Calculated properties

Within PBEsol, Al substituting for Ge in Ba3GeO5 in P-43m (1 in 4) is found to have a total spin magnetic moment of the cell of 1 μB and a maximum local spin moment of 0.231 μB.